Sr4PdTi3O12 [P-1] was studied in r2SCAN + SOC (remark: The undoped crystal's own electrons and holes change the coefficient by 10 μV/K or more up to 10¹⁹ per cm³ at 900 K, and the second set's often at heavier doping and lower temperature too. Those values hang on the gap, and on giving electrons and holes the same relaxation time. r2SCAN usually makes a gap too narrow), where its zero-doping Seebeck coefficient at 600 K in the third most conductive principal direction equals 158 μV/K.
Within r2SCAN + SOC, MoSeS (molybdenum sulfide selenide) [P6̄m2] (remark: The undoped crystal's own electrons and holes change the coefficient by 10 μV/K or more up to 10¹⁸ per cm³ at 600 K and up to 10¹⁹ at 900 K, and the second set's often at heavier doping and lower temperature too. Those values hang on the gap, and on giving electrons and holes the same relaxation time. r2SCAN usually makes a gap too narrow. HSE06 gives these bands a gap of 0.97 eV) is found to have a Seebeck coefficient along a at zero doping and T = 300 K of -383 μV/K, a Seebeck coefficient along a at zero doping and T = 600 K of -186 μV/K, a Seebeck coefficient along a at zero doping and T = 900 K of -119 μV/K, a c-axis Seebeck coefficient αc (undoped, T = 300 K) of 1234 μV/K, a c-axis Seebeck coefficient αc (undoped, T = 600 K) of 706 μV/K and a c-axis Seebeck coefficient αc (undoped, T = 900 K) of 481 μV/K.
BaSrTe₄ [P4/nbm] was studied in HSE06 + SOC, where its Seebeck coefficient at zero doping and T = 600 K equals 7 μV/K and its Seebeck coefficient at zero doping and T = 900 K equals 2 μV/K.
Within r2SCAN + SOC, TiP-type hafnium phosphide (remark: The undoped crystal's own electrons and holes change the coefficient by 10 μV/K or more up to 10²¹ per cm³ at 300 K, up to 10²¹ at 600 K and up to 10²¹ at 900 K, and the second set's often at heavier doping and lower temperature too. Those values, of which some even have their sign reversed, hang on the overlap, and on giving electrons and holes the same relaxation time. r2SCAN can close a real gap) is found to have a Seebeck coefficient at zero doping and T = 300 K of -15 μV/K.
Within HSE06 + SOC, BaAuSe3 [P21/m] is found to have a Seebeck coefficient at zero doping and T = 300 K of 0 μV/K and a Seebeck coefficient at zero doping and T = 600 K of 0 μV/K.
Sr2BiGaO6 [I4/m] was studied in HSE06 + SOC, where its Seebeck coefficient at zero doping and T = 900 K equals -779 μV/K.
Sr₂ZnSbP [P2₁/m] was studied in HSE06 + SOC, where its thermoelectric power of the undoped crystal along its second-best conducting axis at 600 K equals -194 μV/K, its thermoelectric power of the undoped crystal along its second-best conducting axis at 900 K equals -61 μV/K and its zero-doping Seebeck coefficient at 900 K in the third most conductive principal direction equals 45 μV/K.
Within HSE06 + SOC, TlPbI3 [Cmcm] is found to have a Seebeck coefficient along a at zero doping and T = 900 K of -895 μV/K, an intrinsic Sbb(900 K) of -738 μV/K and a c-axis Seebeck coefficient αc (undoped, T = 900 K) of -350 μV/K.